GaAlPSb (P-4m2), neutral aluminum on the gallium site (AlGa), 32-atom supercell, referenced to the pure elements; hybrid DFT (HSE06) (remark: doubtful: it includes the strain energy of another functional's geometry); formation energy: -0.26 eV
YAu2Si2 (I4/mmm), aluminum-on-silicon substitution (AlSi), on 1 of 10 sublattice sites; hybrid DFT (HSE06); density of states within about 0.4 eV of the Fermi level: 0.223 states/eV per atom
IrPt(001) surface (I4_1/amd), film thickness 15.5 Å; DFT (r2SCAN); density of states within about 0.2 eV of the Fermi level: 1.187 states/eV per atom
Ir3Rh(100) surface (I4/mmm), film thickness 3.8 Å; DFT (r2SCAN); mean distance to the nearest neighbour: 2.565 Å; distance between the film's outermost nuclei: 2.407 Å; shortest distance between two atoms: 2.549 Å
Ta2W2C3Si(010) surface (C2/m), film thickness 4.6 Å; TM (remark: doubtful: it includes the strain energy of another functional's geometry); surface energy: 2.86 J/m2
Hf2Zr3S7Se3, nanosheet; optB86b-vdW; electron affinity: 5.26 eV
BaMgAg(001) surface (Pnma), film thickness 9.0 Å; MACE-MPA-0 (machine-learned potential); surface energy: 0.41 J/m2
ordered GaAs0.5Sb0.5 (Pmn2_1); hybrid DFT (HSE06); calculated smallest direct gap: 0.608 eV [lab value: GaAs0.5Sb0.5 (alloy, F-43m): band gap = 0.81 eV]
Y2FePt3Si4 (C222), indium-on-silicon substitution (InSi) (site 1 of 3), on 1 of 12 sublattice sites; DFT-PBEsol (remark: doubtful: the average over energy may be far from the value at the Fermi level itself, and can even change the other way); density of states within about 0.4 eV of the Fermi level: 0.463 states/eV per atom
BaCrO4(001) surface (Cmcm), film thickness 11.9 Å; hybrid DFT (HSE06); electron affinity: 3.88 eV
KFeAgF6 (C2), neutral fluorine monovacancy (VF) (site 1 of 3), 27-atom supercell, referenced to the pure elements; r2SCAN+rVV10; formation energy: 2.39 eV
In3AlN3P(11-20) surface (P3m1), film thickness 5.3 Å; hybrid DFT (HSE06) (remark: doubtful: it includes the strain energy of another functional's geometry); surface energy: 0.79 J/m2